formula, space group, functional, ratio of absorption cross-section to particle volume for a small sphere suspended in water at wavelengths of 400 to 700 nm [μm²/μm³], ratio of absorption cross-section to particle volume for a small sphere suspended in water at wavelengths of 700 to 1350 nm [μm²/μm³]
Sc₃Ru₃Ge₂Si, P6̄2m, r2SCAN meta-GGA, 11, 2.4
BaPt₂Au₄, I4/mmm, r2SCAN meta-GGA, 18, 5.1
SrAg2Zn10, Fmmm, r2SCAN meta-GGA, 12, 2.6
Ni2GaAl, P4/mmm, r2SCAN meta-GGA, 20, 10
Mg₃TiTa₃N₈, R3̄m, r2SCAN meta-GGA, 4.7, 9.6
Pd₈AuBi₂, Imm2, r2SCAN meta-GGA, 18, 4.6
Ca₂ZnAl, P4/mmm, r2SCAN meta-GGA, 23, 8.4
PdRh₃Te₈, C2/m, r²SCAN+rVV10, 16, 5.1